When the reaction CHC(CF3)O* + O* → CC(CF3)O* + OH* on the Rh(111) surface is calculated with rev-vdW-DF2 (remark: this method missed its lab check), the activation barrier with respect to the separately adsorbed reactants is 1.41 eV.
When the reaction Mo(CO)6 → Mo(CO)5* + CO* at a full inhibitor layer of butyltrihydroxysilane (bound by Si(nBu)(OH)3 → SiC4H11O3* + ½ H2; 5.4 per nm²), less one molecule per cell, on bare W(110) (1.48 nm² cell, gas at 10 Pa) is calculated with transition-state theory on rev-vdW-DF2//r²SCAN+rVV10 (remark: not checked against measurements; from a constrained structure, not a true saddle; other bonds change too; the inhibitors move aside, over an unknown barrier; the product can fall back, so it assumes a further step that takes 1 s; the reference layer relaxed to a lower form; with estimated vibrations), the base-10 logarithm of the per-site net rate in s⁻¹ at 150 °C, assuming no competing reactions is -27.9, the base-10 logarithm of the per-site net rate in s⁻¹ at 250 °C, assuming no competing reactions is -25.6 and the base-10 logarithm of the per-site net rate in s⁻¹ at 350 °C, assuming no competing reactions is -23.9.
When gaseous SnOCl (name: chlorooxotin) is calculated with ωB97M-V//ωB97X-D3(BJ), the O 2p component of the MO hosting the attached electron after geometry relaxation of the anion is 71 %, the Sn 5s component of the MO hosting the attached electron after geometry relaxation of the anion is 10 %, the Cl 3p component of the MO hosting the attached electron after geometry relaxation of the anion is 9 %, the Sn 5p component of the MO hosting the attached electron after geometry relaxation of the anion is 7 % and the root-mean-square radius of the excess electron's orbital at the optimized anion geometry is 1.8 Å.
We ran r²SCAN-D4//ωB97X-D3(BJ) on the gas-phase dissociative ionization e⁻ + NCl → N + Cl⁺ + 2 e⁻ (remark: not checked against measurements) and found that its thermodynamic threshold energy at 0 K is 16.04 eV.
We ran r2SCAN on an O atom (bonded to 4 Zn; 3.74 Å from the defect) at an O vacancy holding two H (charge +2; as one H on metal and a hydroxyl; the missing O was bonded to 4 Zn; nearest metals Zn at 2.1 Å, Zn at 2.2 Å, Zn at 2.3 Å, Zn at 2.8 Å and Zn at 3.7 Å) in amorphous GaZnO_x (Ga/Zn = 1/5) (remark: such values missed their lab check; a learned potential made the glass) and found that its oxygen-17 quadrupolar coupling C_Q is -3.26 MHz and its quadrupole asymmetry parameter η is 0.60.
We ran PBEsol ΔSCF on HSE06 geometries on a C atom (bonded to 1 C at 1.64 Å and 3 Si at 1.92 to 1.94 Å; 2.1 Å from the defect's centre; 1.3 Å into the 4H-SiC from the interface at the Si face (0001) of 4H-SiC) at a C dangling bond (backed by three C, a C on a Si site of the top layer) with added Cl (charge 0; at the interface at the Si face (0001) of 4H-SiC) in a stack of SiO2 on the polar faces of 4H-SiC (model 4) (remark: atoms' shifts narrowly missed their lab check; one small model of the interface) and found that its XPS binding-energy shift of C 1s from the same atom's defect-free value is 0.14 eV, its initial-state contribution to the C 1s core-level shift relative to the same atom without the defect is 0.19 eV and its core-hole screening contribution to the C 1s shift with respect to the same atom in the absence of the defect is -0.05 eV.
We ran r²SCAN+rVV10 on the reaction Si-O + HF → Si-F + H-O of one molecule with one Si-O bond in Hf2Si2O5N2 (amorphous) (at one 1.64 Å bond picked for a low transition state and for a low product, with the attacked Si bonded to 3 O and 1 N, and the leaving O to 1 Si and 2 Hf at angles of 90° and 138° to the bond) (remark: this method missed its lab check on reaction energies; a learned potential made the glass; other bonds change too; the search is unsure in glasses with a metal; the attacked bond doesn't fully break) and found that its ΔEr with respect to the isolated gas molecule and the empty glass host (exothermic if < 0) is -1.03 eV.
When the reaction Ni(PF3)4(g) + 2 Al(CH3)2Cl(g) + 3/2 H2(g) → NiAl(s) + Al(CH3)Cl2(g) + 4 PF3(g) + 3 CH4(g) is calculated with RPBE//rev-vdW-DF2 (remark: this method missed its lab check, putting depositions too far uphill), the reaction energy (electronic) is -1.74 eV, the Gibbs free energy of reaction at 200 °C and 1 bar partial pressure of each gas is -3.96 eV, the Gibbs free energy of reaction at 300 °C and 1 bar partial pressure of each gas is -4.41 eV and the Gibbs free energy of reaction at 400 °C and 1 bar partial pressure of each gas is -4.85 eV.
We ran scalar-relativistic PBE0 on an isolated Sr⁰–Rh⁰ atom pair (lowest electronic state found, head-on collision, by centre-of-mass energy) (remark: not checked against measurements) and found that its distance of closest approach at 1000 eV is 0.665 Å and its distance of closest approach at 3000 eV is 0.472 Å.
When tetraisopropoxohafnium adsorbed on amorphous Al2O3 surface bearing 7.2 OH groups per nm² (2.22 nm² cell) is calculated with transition-state theory on HSE06-D3(BJ)//r²SCAN+rVV10 (remark: not checked against measurements; includes a surface proton's move; one patch of a glass that a learned potential made; the slab has a lower form), the Arrhenius Ea for molecular desorption at 250 °C is 2.64 eV, the log10 of the first-order rate constant for molecular desorption in s⁻¹ at 150 °C is -8.6, the log10 of the first-order rate constant for molecular desorption in s⁻¹ at 250 °C is -2.6, the log10 of the first-order rate constant for molecular desorption in s⁻¹ at 350 °C is 1.4 and the log10 of the first-order rate constant for molecular desorption in s⁻¹ at 450 °C is 4.4.
We ran PBEsol ΔSCF on r²SCAN+rVV10 geometries on an I atom (bonded to Hf, and to Ru of the surface) of intact adsorbed HfI4 on Ru(0001)-p(2×2)-O (θ = 1/4, hcp sites) (coverage 0.99 per nm²) (remark: its lab check passed, but had no case like this; partly dissociated, with a bond stretched by over 18%; a bond of the surface opens) and found that its I 3d5/2 BE (vs. EF, one-point calibration to experiment) is 619.57 eV.
When an added chlorine atom in amorphous MoN (mean over cells, most stable site half filled in equilibrium with ideal Cl2 gas) is calculated with PBEsol on rescaled r²SCAN geometries (remark: not checked against measurements; a site's energy may be too low, if the glass itself settled; a most stable site has a host atom moved to another place, and a lower one may have been missed; the glass itself settled at a site, which makes this unsure; a learned potential made the glass), the log₁₀(P_gas/1 bar) at T = 25 °C is -24.7, the log₁₀(P_gas/1 bar) at T = 100 °C is -17.9 and the log₁₀(P_gas/1 bar) at T = 400 °C is -5.9.
We ran a collision-limit estimate on ωB97M(2)//PBE0-D3(BJ) on the gas-phase reaction AsMe2Ph → AsMe2 + Ph (remark: not checked against measurements) and found that its upper bound on log10(k∞/s⁻¹) at 200 °C is -16.6, its upper bound on log10(k∞/s⁻¹) at 300 °C is -10.3 and its upper bound on log10(k∞/s⁻¹) at 400 °C is -5.9.
When a hydrogen–vacancy defect pair (H(i)–V(O)) in ordered Hf0.5Zr0.5O2 (space group Pc) (polar orthorhombic phase, Hf and Zr in alternate (001) planes, charge +1, on the O site with 2 Hf at 2.04 to 2.14 Å and 1 Zr at 2.17 Å) is calculated with r2SCAN (remark: the H fills the vacancy), the net Bader charge of one hafnium atom located 2.1 Å from the centre of the defect is 2.61 e, the net Bader charge of one hafnium atom located 2.2 Å from the centre of the defect is 2.61 e, the net Bader charge of one zirconium atom located 2.3 Å from the centre of the defect is 2.63 e, the net Bader charge of one oxygen atom located 2.4 Å from the centre of the defect is -1.35 e, the net Bader charge of one oxygen atom located 2.6 Å from the centre of the defect is -1.32 e and the q_Bader(O) averaged over 3 atoms 2.7 Å from the defect center is -1.33 e.
We ran r²SCAN-D4//ωB97X-D3(BJ) on the gas-phase dissociative ionization e⁻ + Bi(vinyl)3 → Bi(vinyl)2⁺ + C2H3 + 2 e⁻ (remark: not checked against measurements) and found that its thermodynamic threshold energy at 0 K is 9.18 eV.
We ran LAK on r²SCAN geometries on an O atom (bonded to 1 Ga and 2 Zn; 2.02 Å from the defect) at interstitial H (charge +1; as a hydroxyl; nearest metals Zn at 2.6 Å, Ga at 2.7 Å, In at 2.7 Å, Zn at 2.7 Å and Zn at 2.8 Å) in InGaZnO4 quenched into the amorphous state at 270 K ps⁻¹ (remark: such values missed their lab check; a learned potential made the glass) and found that its oxygen-17 quadrupolar coupling C_Q is 4.33 MHz.